1. CuPt-type GaInP2: strained cells' stresses (r2SCAN+rVV10) AMSET input longitudinal modulus 135 GPa
2. magnesium germanium phosphide (No. 122): strained cells' stresses (r2SCAN) AMSET input longitudinal modulus 118 GPa
3. KAs (P212121): strained cells' stresses (r2SCAN) AMSET input longitudinal modulus 30 GPa
4. Mo2SbAs3O12 (Pm): strained cells' stresses (r2SCAN) AMSET input longitudinal modulus 90 GPa
5. tetragonal perovskite lead titanate: strained cells' stresses (r2SCAN+U) AMSET input longitudinal modulus 129 GPa
6. CuSe7SnY3 (No. 173): strained cells' stresses (r2SCAN+rVV10) AMSET input longitudinal modulus 91 GPa
7. BiNSr4Te (No. 129), temperature: 600, bands: hse06, carriers: holes, doping: 19: strained cells' stresses (r2SCAN+rVV10) AMSET input longitudinal modulus 73 GPa
8. CdN2Si (No. 33): strained cells' stresses (r2SCAN) AMSET input longitudinal modulus 320 GPa